Calculated properties

At the r2SCAN molecular dynamics level, the recoil ejection of AlF from the surface of initially clean Al(111) surface with F at a coverage of 4.8 × 10¹⁴ cm⁻² (collective kick of the AlF unit (shared ligands in) along the surface normal, outward, 8 Al–Al and 1 F–Al bonds to the surface, Al at −4.36 Å relative to the highest atom, 0.83 nm² cell, 0 K, one 5.486 eV trajectory) shows a maximum retarding force on the recoiling AlF fragment of 3.29 eV/Å, a distance risen by the AlF when the restoring force peaks of 1.08 angstrom, an angle of departure from the surface normal as the recoiling AlF comes clear of 14 °, an E<sub>∥</sub> of AlF as it clears the surface of 0.01 eV, a rovibrational kinetic energy of AlF as it clears the surface of 0.29 eV and a kinetic energy of the substrate when the AlF group clears the surface of 0.53 eV.